First-principles data

Formula & Symmetry & Case & expt. & Method & Remark & Result \\
\hline
InGa3Se2S2 & #156 & +3.6% biaxial strain parallel to (10-10), zero out-of-plane strain & - & PBE+D3(BJ) & - & hole mass (harmonic mean over directions) 0.320 m_e; energy relative to the unstrained cell 11.78 meV/atom; mean in-plane stress, positive in tension 2.065 GPa \\
YAl3N4 & #221 & - & - & rSCAN & - & hole mass (harmonic mean over directions) 0.424 m_e \\
In4AlAs5 & #160 & - & - & r2SCAN+D3(BJ) & - & hole mass (harmonic mean over directions) 0.086 m_e \\
K2IBr & #123 & - & - & RPBE & doubtful & hole mass (harmonic mean over directions) 0.952 m_e \\
LaYGa2O6 & #155 & - & - & DFT (PBEsol) & doubtful & hole mass (harmonic mean over directions) 1.687 m_e \\
SnSi9 & I-4m2 & - & - & vdW-DF-cx & doubtful: the gap is so narrow that the bands may be inverted & hole mass (harmonic mean over directions) 0.208 m_e \\
Sc5InN6 & #10 & (001) biaxial strain, ε = +1.6% & - & WC & - & hole mass (harmonic mean over directions) 0.416 m_e \\
8H-ZnS & P63mc & -1% biaxial strain in the (10-10) plane & unstrained ZnS (wurtzite, P63mc): hole mass 0.6 m_e & DFT (LDA) & - & hole mass (harmonic mean over directions) 0.359 m_e \\
Hf2ZrTiO8 & P-42m & -2.4% biaxial strain in the (001) plane & - & DFT (r2SCAN) & doubtful & hole mass (harmonic mean over directions) 2.684 m_e; energy relative to the unstrained cell 19.76 meV/atom \\
Cd5HgS3Se3 & #8 & +3% biaxial strain parallel to (001), zero out-of-plane strain & - & DFT (PBEsol) & - & hole mass (harmonic mean over directions) 0.135 m_e; mean in-plane stress, positive in tension 3.216 GPa \\
Al2SeS & #160 & - & - & DFT (LDA) & - & hole mass (harmonic mean over directions) 0.459 m_e; shear modulus (Hill average) 19.84 GPa; Young's modulus (Hill average) 49.78 GPa; elastic constant C11 109.0 GPa; elastic constant C12 28.17 GPa \\
CaWO4 & I41/a & at 6 GPa & - & DFT (r2SCAN) & doubtful & hole mass (harmonic mean over directions) 2.047 m_e \\